bare Ru(0001), surface Ru atom (bonded to H and 9 Ru, and to Ru of the adsorbate; level with the adsorbate-free surface's top heavy atom) beside reacted Ru(EtCp)2 (rearranged), coverage 0.99 per nm²; r2SCAN ΔSCF on r2SCAN+rVV10 geometries (remark: its lab check passed, but had no case like this; other products may be lower); Ru 3d5/2 BE (vs. EF, one-point calibration to experiment): 279.71 eV; ΔEB(Ru 3d5/2) relative to the substrate line: -0.28 eV; Ru 3d5/2 initial-state shift vs. the substrate line: -0.24 eV; final-state relaxation term in BE(Ru 3d5/2) − BE(substrate Ru 3d5/2): -0.04 eV